{"formula": "CrTiNbN3", "sg": "P-3m1", "case": "P-3m1 order with 33% unlike pairs", "xc": "PET-OMat-S (machine-learned potential)", "volume [Å³/atom]": 10}
{"formula": "K2PtC2", "sg": "#164", "xc": "PBE", "volume [Å³/atom]": 25}
{"formula": "rock salt magnesium oxide", "case": "-1.5% uniaxial deformation along [110]", "xc": "PW91", "mean electron mass [m_e]": 0.35}
{"formula": "ordered Mg0.25Zn0.75Te", "sg": "#38", "case": "(001) plane strained biaxially by -0.75%", "xc": "r2SCAN", "longest distance from Zn to its first shell of neighbours [Å]": 2.680, "strain normal to the (001) plane [%]": 0.843}
{"formula": "rock salt gallium nitride", "case": "(001) plane strained biaxially by -3%", "xc": "HSE06@PBE", "remark": "doubtful: the step to a band edge, which was taken from another method's bands, may not hold here", "calculated band gap [eV]": 1.4, "measured": "unstrained GaN (cubic): band gap = 3.28 eV (direct, extrapolated to 0 K)"}
{"formula": "InGaAs2", "sg": "P3m1", "xc": "PET-OMat-S (machine-learned potential)", "lowest optical phonon at the zone centre (negative if imaginary) [cm⁻¹]": 43.36}
{"formula": "Cd2ZnF6", "sg": "#71", "xc": "GLLB-SC", "calculated band gap [eV]": 6.1}
{"formula": "L12 Ag3In", "case": "at 5 GPa", "xc": "PBEsol", "lowest optical phonon at the zone centre (negative if imaginary) [cm⁻¹]": 109.8}
{"formula": "Li2CrO4 (lithium chromate)", "sg": "#63", "xc": "MACE-MPA-0 (machine-learned potential)", "lowest optical phonon at the zone centre (negative if imaginary) [cm⁻¹]": 85.18}
{"formula": "CdBr2", "case": "sheet, +1.5% biaxial strain in its plane", "xc": "HSE06", "electron affinity [eV]": 4.0}
{"formula": "ZnSiN2 (zinc silicon nitride)", "sg": "#160", "xc": "PET-OMat-S (machine-learned potential)", "shear modulus (Hill average) [GPa]": 91.35, "Young's modulus (Hill average) [GPa]": 230.5, "elastic constant C11 [GPa]": 304.3, "elastic constant C12 [GPa]": 100.2, "elastic constant C13 [GPa]": 76.25, "elastic constant C33 [GPa]": 335.9}
{"formula": "Ti2TaNbCo8", "sg": "R3m", "case": "+4.5% uniaxial strain along [11-20]", "xc": "PBEsol", "volume [Å³/atom]": 12}
{"formula": "Bi2S3 (bismuth sulfide)", "case": "2D form, biaxially strained in plane by +3.6%", "xc": "rSCAN", "calculated smallest direct gap [eV]": 1.595}
{"formula": "GeSiCSn", "sg": "#8", "case": "(001)-plane biaxial strain: +1.5%, cell clamped out of plane", "xc": "LDA", "calculated band gap [eV]": 0.0}
{"formula": "SnWO5", "sg": "#6", "case": "(001) plane strained biaxially by -0.5%", "xc": "PBEsol", "energy relative to the unstrained cell [meV/atom]": 0.790, "mean in-plane stress, positive in tension [GPa]": -1.448}
{"formula": "VTaGe4", "sg": "Pmc21", "case": "+2% uniaxial strain along [001]", "xc": "r2SCAN", "volume [Å³/atom]": 16}
{"formula": "Pb2ScNbO6", "sg": "P4/mmm", "xc": "PBEsol", "remark": "doubtful", "mean electron mass [m_e]": 0.43}
{"formula": "Ta3VO10", "sg": "#6", "case": "at 4 GPa", "xc": "PBEsol", "volume [Å³/atom]": 11}
{"formula": "BaSrPb2O6", "sg": "#123", "xc": "PBE", "energy of formation [eV/atom]": -1.7}
{"formula": "ZrNi6Si6", "sg": "#191", "case": "+0.75% uniaxial deformation along [0001]", "xc": "GFN1-xTB (tight binding)", "energy relative to the unstrained cell [meV/atom]": 0.654, "uniaxial stress, positive in tension [GPa]": 1.448}
{"formula": "Rb5PH2", "sg": "P4/mmm", "xc": "PBEsol+D3(BJ)", "remark": "doubtful: it includes the strain energy of another functional's geometry", "energy of formation [eV/atom]": -0.1}
{"formula": "RuCo2Si6", "sg": "#71", "case": "at 7.5 GPa", "xc": "PBEsol", "lattice constant a [Å]": 3.731, "lattice constant b [Å]": 5.545, "lattice constant c [Å]": 11.11, "density [g/cm³]": 5.600, "mean distance to the nearest neighbour [Å]": 2.291, "shortest distance from Ru to its first shell of neighbours [Å]": 2.401}
{"formula": "ordered Ge0.25Si0.75", "sg": "#160", "xc": "GFN1-xTB (tight binding)", "remark": "doubtful: the gap is so narrow that the bands may be inverted", "hole mass (harmonic mean over directions) [m_e]": 0.285}
{"formula": "PbRuSe4", "sg": "#65", "xc": "PBE", "energy of formation [eV/atom]": 0.1}